SevenNet-l3i5+D3(BJ) (machine-learned potential) run on MgScZrIr [F-43m] finished: frequency of the lowest Γ-point optical mode (negative values denote imaginary frequencies) = 54.77 cm^-1
HSE06+D3(BJ) run on ScIn2Se4 [R-3m, no. 166], isolated sheet, 1-layer slab finished: work function φ = 3.81 eV
vdW-DF2 run on LiLa2FeO6 [R-3, no. 148] (remark: not the ground state) finished: largest local spin magnetic moment μ_spin = 2.291 Bohr magnetons
r2SCAN meta-GGA run on MgZn6Se5Te2 [R3m, no. 160], neutral point defect V_{Se} (site 3 of 5), vs. pure elements, 42 atoms/cell finished: defect formation energy = 4.07 eV
GGA-PBEsol run on HfRu2FeC [P2/m, no. 10], point defect Zr_{Hf}, 1 of 6 replaced finished: density of states within about 0.4 eV of the Fermi energy = 0.511 states/eV per atom
GGA-PBEsol run on CaRh2GaGe [P4/nmm] finished: elastic stiffness constant C33 = 170.7 GPa, elastic stiffness constant C44 = 38.09 GPa, Voigt-Reuss-Hill Poisson ratio ν_VRH = 0.367, polycrystalline longitudinal sound velocity = 4.893 km/s, aggregate shear-wave velocity VS = 2.245 km/s, Debye temperature ΘD from the average sound velocity = 289.5 K
rVV10 run on 1T-PtSe2 [P-3m1], Zr substituting for Pt, 1 in 9 finished: energy of substitution = -1.84 eV
PBEsol+DMFT run on Ti2VCN2 [I4/mmm], (110) surface, 8.3 Å film finished: largest long-lived d-shell local moment in the paramagnetic state = 0.330 Bohr magnetons, max. d-shell μ_inst = 1.805 Bohr magnetons, quasiparticle mass enhancement = 1.278
GGA-PBEsol run on Pd8Cu3 [C2/m, no. 12], (0 0 1) surface, 9.4-Å-thick slab finished: work function φ = 4.66 eV
GGA-PBEsol run on Mn3Al2B2 [Cmmm, no. 65], (1 0 0) surface, 5.7-Å-thick slab finished: nearest-neighbor distance averaged over all atoms = 2.131 Å, slab thickness d between the centres of the outermost atoms = 4.801 Å, minimum atomic pair distance r_min = 1.749 Å
GGA-PBEsol run on NaBGeO4 [I-4], (100) surface, 12.1 Å film finished: CBM depth below vacuum = 4.33 eV
PET-MAD-S 1.6 (machine-learned potential) run on Au2In2Bi [Cmc2_1, no. 36], (1 0 0) surface, 8.6-Å-thick slab finished: specific surface energy = 0.58 J/m²
HSE06 hybrid DFT run on RhIr2Te6 [C2/m, no. 12] finished: computed bandgap energy = 0.00 eV
GGA-PBEsol run on CrGe2 [Pnma, no. 62], (0 0 1) surface, 16.3-Å-thick slab finished: computed bandgap energy = 0.00 eV
HISS run on GaAl3PAs3 [Amm2, no. 38], neutral point defect Ga_{P}, supercell size: 64 atoms (remark: doubtful) finished: computed maximum gap around the Fermi energy = 0.745 eV
mBEEF run on ZnSnO3 [Pnc2], neutral O vacancy (site 2 of 4), 40-atom cell finished: computed maximum gap around the Fermi energy = 1.885 eV, computed electronic gap between occupied and empty levels = 1.885 eV; vs lab value: ZnSnO3 (phase not stated): band gap = 3.5 eV (1e+20 carriers per cm³)
HSE06 hybrid DFT run on SrZn2Ge2 [P4/nmm, no. 129], (1 0 0) surface, 8.7-Å-thick slab finished: density of states within about 0.2 eV of the Fermi energy = 0.252 states/eV per atom
PBEsol+DMFT run on Ti4Cr2C3N3 [P3m1, no. 156], point defect P_{C} (site 3 of 3), 1 of 12 replaced finished: largest long-lived d-shell local moment in the paramagnetic state = 2.318 Bohr magnetons, max. d-shell μ_inst = 2.780 Bohr magnetons
HSE06 hybrid DFT run on ZrTiGe2O8 [Cm], neutral O vacancy (site 2 of 8), 36-atom cell finished: average outward relaxation of the first-neighbor shell around the defect = 0.235 Å, maximum host-atom displacement Δr_max = 1.139 Å
r2SCAN meta-GGA run on W2Si3C5 [Imm2] finished: density of states within about 0.4 eV of the Fermi energy = 0.320 states/eV per atom
HSE06 hybrid DFT run on Cs2SrSn2S4 [C2/m, no. 12], (1 0 0) surface, 7.9-Å-thick slab finished: computed bandgap energy = 2.36 eV
HSE06 hybrid DFT run on AgCu4Al3 [P3m1, no. 156], (11-20) surface, 4.1-Å-thick slab finished: computed bandgap energy = 0.00 eV
r²SCAN+SOC run on CaHfS3 [Pnma, no. 62], (1 0 0) surface, 13.9-Å-thick slab (remark: doubtful: it includes the strain energy of another functional's geometry) finished: specific surface energy = 0.71 J/m²
WC run on BeCd3Te4 [I-42m, no. 121], (1 0 0) surface, 9.4-Å-thick slab finished: ionization potential = 5.29 eV